Simulation summary

Task: estimate the PBEsol result for Al3As2GaSb2 (space group Amm2, #38).
Answer: mean atomic volume 25.9 A^3/atom

Q: What does SevenNet-l3i5 (machine-learned potential) give for yttrium scandium gallium nitride (Y2Sc2GaN5) (space group R3m, #160)?
A: The mean atomic volume is 12.5 A^3/atom.